At the LDA on r2SCAN+rVV10 geometries level, a free-standing (001) slab of antipolar orthorhombic (Pbca) HfO2 with 6 cation layers (indexed on a 10.0 × 5.2 × 5.0 Å cell, bare, doped with 2 N for O and 1 O vacancy per 52 Å² cell, dopants in the outermost cation layer) (remark: not checked against measurements) shows a ΔE_sol (reactant NH3, product H2O) of 2.028 eV per N and a Δ(E_vac,near − E_vac,far) on doping (faces near to and far from the dopants) of -0.96 eV.
According to LDA on r2SCAN+rVV10 geometries, an m-Hf0.5Zr0.5O2 (001) slab in vacuum (P21/c, 6 cation layers) (Hf and Zr in alternate planes, 2×1 cell, bare, doped with 1 N for O and 1 F for O per 53 Å² cell, dopants in the second cation layer at the face with the lower vacuum level before doping) (remark: not checked against measurements) has an energy of solution of N from HF and NH3, releasing H2O of 1.748 eV per N and a vacuum-level step of the doped film minus that of the undoped film (each as the originally higher-level face minus the other) of 0.36 eV.